Simulation summary

Formula & Symmetry & Theory & Result \\
\hline
Li$_{2}$MoO$_{2}$F & Cmc2$_{1}$ & r²SCAN+U & largest atomic moment 1.64 μB; magnetisation 0.00 T; lead of parallel spins over the best other order -372 meV per magnetic atom \\
ordered Hf$_{0.5}$Ti$_{0.5}$Se$_{3}$ & Pm & r²SCAN+rVV10 & formation energy -1.1 eV per atom \\